DFT results

CaRhCoP2 (space group I-4m2), (100) surface, 5.8 Å film by GGA-PBEsol => magnetic moment 0.0 μB/atom